Computed values

Compound; Symmetry; Case; Theory; Remark; Result
O1 Zr2; -; (010) surface slab, thickness ~8 Å, Ti replacing the outermost Zr atoms; PBEsol; -; "average distance from each atom to its closest neighbor 2.166 Å; thickness between the outermost atoms 6.698 Å; nearest-neighbour separation between a substitutional atom and the host film 2.039 Å"
6R-TaSe2; #160; Sn substituting for Ta (Sn_Ta) (site 2 of 2), 1/8 substitution; r2SCAN; doubtful: it includes the strain energy of another functional's geometry; substitution energy 3.33 eV
As1 Cu1 Mg1; #186; (11-20) facet, 6.1-Å-thick slab; PBEsol; -; "average distance from each atom to its closest neighbor 2.509 Å; geometric slab thickness excluding atomic radii 4.569 Å; min. internuclear distance 2.424 Å"
MgNi2Al; P4/mmm; -; PBEsol; -; "N(E) within ~0.2 eV of EF 0.527 states/eV per atom; mean Fermi velocity ⟨vF⟩ 4.949 10⁵ m/s; modulus of rigidity (Hill average) 53.61 GPa; Hill-averaged Young's modulus 140.3 GPa; C11 161.7 GPa; C12 101.3 GPa"
La2 P1 Pd6; -; (0001) surface slab, thickness: approx. 11 Å, indexing: ordered cell, substitution: Pt for outermost Pd; TASK; -; calculated electronic band gap 0.00 eV
Al1 C1 Ta1 Zr1; #186; (10-10) facet, 13.7-Å-thick slab; HSE06; -; calculated electronic band gap 0.00 eV
Cl1 Er1 O3 Se1; #62; -; HSEsol; -; net magnetization 0.50 μB/atom
MnFe4; R-3m; -; PBEsol+DMFT; -; calculated electronic band gap 0.00 eV